In substituting for Ir in L12 TaIr3 in Pm-3m (1 in 24) was studied in r²SCAN+SOC, where its substitutional energy equals 1.87 eV.